[DFT (PBEsol)] TaRhP (space group #62), S substitutional on P, 1 of 8 replaced: substitutional energy = 1.3 eV
[MACE-MPA-0 (machine-learned potential)] Ti3TaAl2N2 (space group P3m1), O substituting for N (next to 3 Ta and 3 Ti), 1 in 8: substitutional energy = -1.0 eV
[PET-OMat-S (machine-learned potential)] Pt3Ag5 (space group #166), Cd substitutional on Ag (site 1 of 3), 1 of 20 replaced: substitutional energy = -0.6 eV
[DFT (PBEsol)] MnIr8 (space group #139), Ru substitutional on Ir (next to 10 Ir and 2 Mn), 1 of 24 replaced: substitutional energy = 0.0 eV
[r2SCAN+SOC] Ga7As2Sb5 (space group #8), Ge substitutional on Sb (site 5 of 5), 1 of 15 replaced (remark: doubtful: it includes the strain energy of another functional's geometry): substitutional energy = 0.6 eV
[DFT (PBEsol)] CaScAsO (space group #51), P substitutional on O, 1 of 8 replaced: substitutional energy = 6.6 eV
[PET-OMAD-S+D3(BJ) (machine-learned potential)] rocksaline MgMoN2, Cd substitutional on Mg, 1 of 8 replaced: substitutional energy = 4.3 eV
[PET-OMat-S (machine-learned potential)] wurtz-stannite MgCu2SiSe4, B substitutional on Si, 1 of 4 replaced: substitutional energy = 0.9 eV
[DFT (PBEsol)] Mg2Zn5S6Se (space group #160), In substitutional on Zn (site 5 of 5), 1 of 15 replaced: substitutional energy = 1.7 eV
[BLYP] Ir2PtNiAl4 (space group #99), Ru substitutional on Ir (8-fold site), 1 of 8 replaced (remark: doubtful: it includes the strain energy of another functional's geometry): substitutional energy = 0.3 eV
[DFT (PBEsol)] Hf3AlCN (space group #164), B substitutional on C, 1 of 8 replaced: substitutional energy = 1.3 eV
[r2SCAN+D3(BJ)+SOC] MgCd3Hg3S7 (space group #1), Ga substitutional on Hg (site 1 of 3), 1 of 6 replaced (remark: doubtful: it includes the strain energy of another functional's geometry): substitutional energy = -0.5 eV
[SevenNet-0 (machine-learned potential)] Ni3Ti-type TiPd3, Sb substitutional on Ti (site 2 of 2), 1 of 12 replaced: substitutional energy = 1.5 eV
[MACE-MPA-0 (machine-learned potential)] Co2Si (space group Pnma), Au substituting for Si, 1 in 8: substitutional energy = 3.4 eV
[PET-OMAD-S (machine-learned potential)] AgIn3Sn2S8 (space group #160), Br substitutional on S (next to 1 Ag, 2 In and 1 Sn), 1 of 16 replaced: substitutional energy = -0.5 eV
[r2SCAN+rVV10] trigonal Na3InCl6, Te substitutional on Cl, 1 of 24 replaced (remark: doubtful: it includes the strain energy of another functional's geometry): substitutional energy = 3.3 eV
[r2SCAN+D3(BJ)] strontium diiodide (space group #61), Te substitutional on I (3-fold site), 1 of 16 replaced: substitutional energy = 2.3 eV
[PET-MAD-S 1.6 (machine-learned potential)] La2Cu4Ge3As (space group #99), Bi substitutional on Ge (site 1 of 3), 1 of 9 replaced: substitutional energy = 0.7 eV
[PET-OMat-S+D3(BJ) (machine-learned potential)] chalcopyrite copper gallium ditelluride, Se substitutional on Cu, 1 of 16 replaced: substitutional energy = 1.5 eV
[DFT (PBEsol)] IrAsTe (space group #198), O substitutional on As, 1 of 8 replaced: substitutional energy = 1.7 eV
[WC] L12 titanium trialuminide (space group #221), Ta substitutional on Ti, 1 of 8 replaced (remark: doubtful: it includes the strain energy of another functional's geometry): substitutional energy = 0.9 eV
[DFT (PBEsol)] Ba2Mg6Ga3 (space group P31m), Sn substituting for Ga, 1 in 9: substitutional energy = -0.7 eV
[MS-PBEl] iron trigallide (space group #136), Hf substitutional on Ga (2-fold site), 1 of 24 replaced (remark: doubtful: it includes the strain energy of another functional's geometry): substitutional energy = 0.6 eV
[r2SCAN-L] TiHf4NbC6 (space group #156), N substitutional on C (site 1 of 6), 1 of 24 replaced (remark: doubtful: it includes the strain energy of another functional's geometry): substitutional energy = -2.2 eV
[MACE-MPA-0 (machine-learned potential)] cubic trimagnesium dinitride, Be substitutional on Mg, 1 of 24 replaced: substitutional energy = 0.5 eV
[TM] SrLaCu2Sb2 (space group #164), Ca substitutional on La, 1 of 4 replaced (remark: doubtful: it includes the strain energy of another functional's geometry): substitutional energy = 0.8 eV
[DFT (PBEsol)] palmierite-type strontium orthovanadate, Ca substitutional on Sr (6-fold site), 1 of 12 replaced: substitutional energy = 0.4 eV
[r2SCAN+rVV10] zinc telluride (space group #181), Ge substitutional on Zn, 1 of 12 replaced: substitutional energy = 1.5 eV
[r2SCAN meta-GGA] KLi3Ta4O12 (space group #204), N substitutional on O, 1 of 24 replaced (remark: doubtful: it includes the strain energy of another functional's geometry): substitutional energy = 5.3 eV
[DFT (PBEsol)] Ti2NiB2 (space group #127), Fe substitutional on Ni, 1 of 8 replaced: substitutional energy = -0.3 eV
[r2SCAN meta-GGA] TaIrSi (space group #11), Ga substitutional on Si (next to 5 Ir and 4 Ta), 1 of 12 replaced: substitutional energy = 1.1 eV
[HSE06+D3(BJ)] Y2H2ClI3 (space group P3m1), Se substituting for Cl, 1 in 4 (remark: doubtful: the cell isn't fully relaxed): substitutional energy = 3.0 eV